NbZrCl6 in Fm-3m, #225 | GGA-PBEsol | density of states within about 0.2 eV of the Fermi level: 0.625 states/eV per atom